{"compound": "Ga2Ge2Te5", "space_group": "No. 164", "method": "rev-vdW-DF2", "DOS within ~0.2 eV of E_F [states/eV per atom]": 0.384}
{"compound": "ReMoS2Se2", "system": "freestanding sheet", "method": "LDA", "DOS within ~0.2 eV of E_F [states/eV per atom]": 0.449}
{"compound": "Y-Ta-Ag-Ga compound YTaAg3Ga3", "space_group": "No. 115", "system": "(110) biaxial strain, ε = +1%", "method": "GGA-PBE", "remark": "doubtful", "DOS within ~0.2 eV of E_F [states/eV per atom]": 0.511}
{"compound": "ZrNbSiN", "space_group": "No. 160", "method": "GGA-PBE", "DOS within ~0.2 eV of E_F [states/eV per atom]": 0.372, "mean Fermi speed [10⁵ m/s]": 4.248}
{"compound": "W3Nb4", "space_group": "R-3m", "system": "on the lattice of W3Mo4", "method": "r²SCAN", "DOS within ~0.2 eV of E_F [states/eV per atom]": 0.863}
{"compound": "NbSeTe", "space_group": "No. 187", "system": "+1.5% shear, axes [11-20] and [0001]", "method": "PBE+D3(BJ)", "DOS within ~0.2 eV of E_F [states/eV per atom]": 1.070, "strain-induced change in total energy [meV/atom]": 0.171, "τ_shear [GPa]": 0.166}
{"compound": "lithium bismuth sulfide LiBiS3", "space_group": "No. 167", "method": "GGA-PBE", "DOS within ~0.2 eV of E_F [states/eV per atom]": 0.983}
{"compound": "CdAg", "space_group": "Pm-3m", "method": "GGA-PBEsol", "DOS within ~0.2 eV of E_F [states/eV per atom]": 0.253, "mean Fermi speed [10⁵ m/s]": 15.12}